First-principles data

Task: estimate the HISS result for Cd<sub>2</sub>SnPbPSb<sub>3</sub> (No. 1).
Answer: energy of mixing from Cd2Sn2PSb3 and Cd2Pb2PSb3 in the C2 structure 0.340 meV/atom